When N₂NbZr (P4/mmm) (on the lattice of HfZrN2) is calculated with DFT-r2SCAN, the lowest q = 0 optical phonon frequency ν_opt (minus sign if imaginary) is 123.0 cm-1.